First-principles data

compound, symmetry, system, method, fraction of the ballistic conductance carried by undercoordinated atoms [%]
Al3Sc, Pm-3m, "free-standing [100] nanowire (d = 1.73 nm), 56-atom Al42Sc14 repeat unit, axial transport at 300 K, atomic-sphere projection", DFT-r2SCAN, 58.0